[HSE06+D3] S₂SnZn (Cm, no. 8), nanosheet, 3 monolayers: cleaving energy = 0.3 J/m²
[HSE06] RhCo2Ni (P4mm), (110) surface, 7.2 Å film (remark: doubtful: the cells may be in different spin or electronic states, so their differences needn't come from the stated change): magnetization M = 1.5 μB/atom
[PBEsol] AgScY₂(110) (P4/mmm, no. 123), 7.4 Å thick film: work function Φ = 3.1 eV
[PBEsol] CoFe₆MnNi₂Pd₂ (Pm, no. 6) (remark: doubtful): lattice constant a = 4.422 Å, lattice constant b = 2.546 Å, unit-cell edge length c = 12.38 Å, density = 9.281 g/cm3, mean distance to the closest neighbouring atom = 2.477 Å, conventional-cell β = 90.25 deg
[PBEsol] Ir8Co (I4/mmm), (100) surface, 16.1 Å film: mean distance to the closest neighbouring atom = 2.616 Å, z_max − z_min of the slab's atomic positions = 14.58 Å, minimum atomic pair distance r_min = 2.534 Å
[PBEsol] Ni9Zn2Sb (P4/mmm), P substituting for Sb, 1 in 4: energy of substitution = -0.6 eV
[PBEsol] AgCu₂ (P3̄m1, no. 164): electronic density of states near the Fermi level (within about 0.4 eV) = 0.294 states/eV per atom
[r²SCAN] Al₁₂Nb₃Ta (P2/m, no. 10), Al-site Ni (Ni_Al) (site 1 of 6), 1/24 substitution: lattice constant a = 5.059 Å, lattice constant b = 5.412 Å, unit-cell edge length c = 9.173 Å, average distance from the impurity site to the 12 nearest atoms = 2.784 Å, ΔV/V (per-atom volumes) = -0.510 %